Simulation summary

When Rb4MnPd3F12 (Cmmm) is calculated with r²SCAN, the largest atomic spin magnetic moment is 4.490 μB.